With DFT-HSE06, we obtain for the Liᵢ–B_Si pair in silicon (minimum-energy configuration at every charge state) a change in defect formation energy at -1.5% volumetric strain under hydrostatic deformation, charge state 0 of -111 meV, a change in defect formation energy at +1.5% volumetric strain under hydrostatic deformation, charge state 0 of 105 meV, an E_f(ε) − E_f(0) for charge state q = 0, biaxial strain ε = -2% in the (001) plane, most favorable orientation of -182 meV, an E_f(ε) − E_f(0) for charge state q = 0, biaxial strain ε = +2% in the (001) plane, most favorable orientation of 179 meV, a strain-induced shift in formation energy for the lowest-energy defect orientation, uniaxial stress along [110], -1% strain, q = 0 of -50 meV and a strain-induced shift in formation energy for the lowest-energy defect orientation, uniaxial stress along [110], +1% strain, q = 0 of 35 meV.
With DFT-HSE06, we obtain for the O_C–As_Si pair in 4H-silicon carbide (minimum-energy configuration at every charge state) (remark: not checked against measurements) a hydrostatic strain-induced shift in formation energy for charge state q = +2 at ΔV/V = -1.5%, with E_F at the valence band maximum of 71 meV, a hydrostatic strain-induced shift in formation energy for charge state q = +2 at ΔV/V = +1.5%, with E_F at the valence band maximum of -69 meV, a strain-induced shift in formation energy under -2% in-plane biaxial strain on (001), q = +2, E_F = E_VBM of 413 meV, a strain-induced shift in formation energy under +2% in-plane biaxial strain on (001), q = +2, E_F = E_VBM of -104 meV, a ΔE_form (-1% strain, uniaxial stress ∥ [100], q = +2, E_F at VBM, most stable orientation) of 110 meV and a ΔE_form (+1% strain, uniaxial stress ∥ [100], q = +2, E_F at VBM, most stable orientation) of -24 meV.
Calculations on a P_O center in monoclinic hafnium oxide (space group P2₁/c) (minimum-energy configuration at every charge state) with DFT-HSE06 (remark: not checked against measurements) yield a hydrostatic strain-induced shift in formation energy for charge state q = +1 at ΔV/V = -1.5%, with E_F at the valence band maximum of 135 meV, a hydrostatic strain-induced shift in formation energy for charge state q = +1 at ΔV/V = +1.5%, with E_F at the valence band maximum of -146 meV, a strain-induced shift in formation energy under -2% in-plane biaxial strain on (001), q = +1, E_F = E_VBM of 500 meV, a strain-induced shift in formation energy under +2% in-plane biaxial strain on (001), q = +1, E_F = E_VBM of -519 meV, a ΔE^f (q = +1, E_F = E_v, σ ∥ [100], ε = -1%) of 42 meV and a ΔE^f (q = +1, E_F = E_v, σ ∥ [100], ε = +1%) of -47 meV.
Calculations on a Pd_Al center in aluminum nitride (minimum-energy configuration at every charge state) with DFT-HSE06 (remark: not checked against measurements) yield a hydrostatic strain-induced shift in formation energy for charge state q = -1 at ΔV/V = -1.5%, with E_F at the valence band maximum of 167 meV, a hydrostatic strain-induced shift in formation energy for charge state q = -1 at ΔV/V = +1.5%, with E_F at the valence band maximum of -164 meV, a strain-induced shift in formation energy under +2% in-plane biaxial strain on (001), q = -1, E_F = E_VBM of -573 meV, a ΔE_form (-1% strain, uniaxial stress ∥ [100], q = -1, E_F at VBM, most stable orientation) of 72 meV and a ΔE_form (+1% strain, uniaxial stress ∥ [100], q = -1, E_F at VBM, most stable orientation) of -138 meV.
With DFT-HSE06, we obtain for Ga on Al's site in alpha-Al2O3 (space group R-3c) (in its lowest form at each charge) (remark: not checked against measurements) a change in defect formation energy at -1.5% volumetric strain under hydrostatic deformation, charge state 0 of 72 meV, a change in defect formation energy at +1.5% volumetric strain under hydrostatic deformation, charge state 0 of -69 meV, an E_form(ε_biax = -2%) − E_form(ε_biax = 0), (001) plane, q = 0 of 167 meV, an E_form(ε_biax = +2%) − E_form(ε_biax = 0), (001) plane, q = 0 of -156 meV, a strain-induced shift in formation energy for the lowest-energy defect orientation, uniaxial stress along [100], -1% strain, q = 0 of 28 meV and a strain-induced shift in formation energy for the lowest-energy defect orientation, uniaxial stress along [100], +1% strain, q = 0 of -28 meV.
With DFT-HSE06, we obtain for the Hᵢ–Zn_Ga pair in monoclinic IGZO (space group P2/m) (cation-ordered phase, lowest-total-energy configuration at each defect charge) (remark: the supercell may bias an open shell's anisotropy; not checked against measurements) a hydrostatic strain-induced shift in formation energy for charge state q = +1 at ΔV/V = -1.5%, with E_F at the valence band maximum of 159 meV, a hydrostatic strain-induced shift in formation energy for charge state q = +1 at ΔV/V = +1.5%, with E_F at the valence band maximum of -161 meV, a strain-induced shift in formation energy under -2% in-plane biaxial strain on (001), q = +1, E_F = E_VBM of -30 meV, a strain-induced shift in formation energy under +2% in-plane biaxial strain on (001), q = +1, E_F = E_VBM of 80 meV, a ΔE^f (q = +1, E_F = E_v, σ ∥ [100], ε = -1%) of -7 meV and a ΔE^f (q = +1, E_F = E_v, σ ∥ [100], ε = +1%) of 6 meV.